Simulation summary

crystal  space group  system  functional  remark  result
4H-silicon carbide  P63mc, hexagonal  germanium replacing carbon, 4H polytype, hexagonal C site, neutral charge state, defect concentration 1 × 10²⁰ cm⁻³, orientationally averaged  PBEsol (partly with r2SCAN force constants) + T-matrix and Boltzmann transport  the same calculation in r2SCAN missed its lab check  phonon thermal conductivity at room temperature with the defect's mass mismatch but unchanged force constants 192 W/(m K); κ_lat at room temperature with the defect modeled as a pure force-constant perturbation 289 W/(m K)
cubic diamond (carbon)  -  iron interstitial, charge state +1, 1 unpaired electron, free-carrier scattering neglected  HSE06 (partly with r2SCAN force constants) + T-matrix and Boltzmann transport  the same calculation in r2SCAN missed its lab check on dopants that give free carriers; leaves out scattering by the defect's spin or reorientation; from a small supercell, whose images affect the defect strongly  κph (T = 300 K, n_def = 1 × 10¹⁷ cm⁻³) 2570 W/(m K); phonon thermal conductivity at room temperature and a defect density of 1 × 10¹⁸ cm⁻³ 2280 W/(m K); lattice thermal conductivity at room temperature for a defect concentration of 1 × 10¹⁹ cm⁻³ 1280 W/(m K); lattice thermal conductivity κL (300 K, 1e20 defects/cm³) 390 W/(m K)
wurtzite zinc oxide  P63mc, hexagonal  hafnium replacing zinc, q = +2, defect density 1×10²⁰ cm⁻³, without phonon-carrier scattering, orientational average  PBEsol (partly with r2SCAN force constants) + T-matrix and Boltzmann transport  the same calculation in r2SCAN missed its lab check on dopants that give free carriers; the change in the bonds probably reaches beyond the atoms calculated  phonon thermal conductivity at room temperature with the defect's mass mismatch but unchanged force constants 30.9 W/(m K)
wurtzite aluminum nitride  -  arsenic replacing aluminum, defects of charge +2, no scattering by free electrons or holes, mean over crystal directions  r2SCAN + T-matrix and Boltzmann transport  this method missed its lab check on dopants that give free carriers; the defect's scattering is probably a little low  κph (T = 300 K, n_def = 1 × 10¹⁷ cm⁻³) 344 W/(m K); phonon thermal conductivity at room temperature and a defect density of 1 × 10¹⁸ cm⁻³ 340 W/(m K); lattice thermal conductivity at room temperature for a defect concentration of 1 × 10¹⁹ cm⁻³ 305 W/(m K); lattice thermal conductivity κL (300 K, 1e20 defects/cm³) 180 W/(m K); lattice thermal conductivity at room temperature for a defect concentration of 1 × 10²¹ cm⁻³ 64.4 W/(m K)
bixbyite indium oxide  -  arsenic replacing indium, S6 site of the In sublattice, net charge +2, 1x10^20 defects per cm^3, ignoring scattering by free electrons and holes  PBEsol (partly with r2SCAN force constants) + T-matrix and Boltzmann transport  the same calculation in r2SCAN missed its lab check on dopants that give free carriers; the defect's scattering is probably a little low  κ_lat at room temperature with the defect modeled as a pure force-constant perturbation 11.9 W/(m K)
zinc-blende gallium arsenide  F-43m, cubic  copper interstitial, defects of charge +1 at 1 × 10²⁰ cm⁻³, no scattering by free electrons or holes  HSE06 (partly with r2SCAN force constants) + T-matrix and Boltzmann transport  the same calculation in r2SCAN missed its lab check on dopants that give free carriers; the defect's scattering is probably a little low; rough, as it relaxed to another structure than r2SCAN's; that move may be an artifact of one k-point  phonon thermal conductivity at room temperature with mean free paths limited to 20 nm by boundary scattering 5.55 W/(m K); phonon thermal conductivity at room temperature with mean free paths limited to 100 nm by boundary scattering 10.3 W/(m K); phonon thermal conductivity at room temperature with mean free paths limited to 1000 nm by boundary scattering 16.3 W/(m K)
MgO  Fm-3m  As on O's site, neutral, 1 unpaired electron, 1e20 defects/cm³  PBEsol (partly with r2SCAN force constants) + T-matrix and Boltzmann transport  the same calculation in r2SCAN missed its lab check; leaves out scattering by the defect's spin or reorientation; sensitive to a small gap between the defect's levels  phonon thermal conductivity at room temperature with mean free paths limited to 20 nm by boundary scattering 14.1 W/(m K); phonon thermal conductivity at room temperature with mean free paths limited to 100 nm by boundary scattering 20.0 W/(m K); phonon thermal conductivity at room temperature with mean free paths limited to 1000 nm by boundary scattering 25.7 W/(m K)
indium gallium zinc oxide  R3m, rhombohedral  zirconium replacing indium, ordered approximant, +1 charged defect, excl. free-carrier scattering, directional avg.  r2SCAN + T-matrix and Boltzmann transport  this method missed its lab check on dopants that give free carriers; the defect's scattering is probably a little low; the change in the bonds probably reaches beyond the atoms calculated; the real, disordered material conducts heat much less well  κph (T = 300 K, n_def = 1 × 10¹⁷ cm⁻³) 24.8 W/(m K); phonon thermal conductivity at room temperature and a defect density of 1 × 10¹⁸ cm⁻³ 24.7 W/(m K); lattice thermal conductivity at room temperature for a defect concentration of 1 × 10¹⁹ cm⁻³ 24.6 W/(m K); lattice thermal conductivity κL (300 K, 1e20 defects/cm³) 23.5 W/(m K); lattice thermal conductivity at room temperature for a defect concentration of 1 × 10²¹ cm⁻³ 18.6 W/(m K)
zinc-blende boron phosphide  F-43m, cubic  molybdenum replacing boron, defects of charge -1 at 1 × 10²⁰ cm⁻³, no scattering by free electrons or holes  r2SCAN + T-matrix and Boltzmann transport  this method missed its lab check on dopants that give free carriers  phonon thermal conductivity at room temperature with mean free paths limited to 20 nm by boundary scattering 25.4 W/(m K); phonon thermal conductivity at room temperature with mean free paths limited to 100 nm by boundary scattering 52.7 W/(m K); phonon thermal conductivity at room temperature with mean free paths limited to 1000 nm by boundary scattering 81.7 W/(m K)
cubic aluminum phosphide  -  fluorine replacing phosphorus, 1E20 defects/cm3 of charge +2, F relaxes away from the ideal site, phonon scattering by carriers not included  r2SCAN + T-matrix and Boltzmann transport  this method missed its lab check on dopants that give free carriers; the defect's scattering is probably a little low  κ_lat at room temperature with the defect modeled as a pure force-constant perturbation 40.3 W/(m K)
zinc-blende GeSi  F-43m  interstitial H, ordered model, charge +1, no free-carrier scattering, 1e20 defects/cm³  HSE06 (partly with r2SCAN force constants) + T-matrix and Boltzmann transport  the same calculation in r2SCAN missed its lab check on dopants that give free carriers; the real, disordered material conducts heat much less well; rough, as an atom is too loosely held to be harmonic  phonon thermal conductivity at room temperature including only the defect's force-constant perturbation and not its mass 87.6 W/(m K)
diamond cubic Si  Fd-3m  interstitial Zn, charge +1, 1 unpaired electron, no free-carrier scattering, 1e20 defects/cm³  HSE06 (partly with r2SCAN force constants) + T-matrix and Boltzmann transport  the same calculation in r2SCAN missed its lab check on dopants that give free carriers; leaves out scattering by the defect's spin or reorientation  phonon thermal conductivity at room temperature with mean free paths limited to 20 nm by boundary scattering 13.3 W/(m K); phonon thermal conductivity at room temperature with mean free paths limited to 100 nm by boundary scattering 25.3 W/(m K); phonon thermal conductivity at room temperature with mean free paths limited to 1000 nm by boundary scattering 39.5 W/(m K)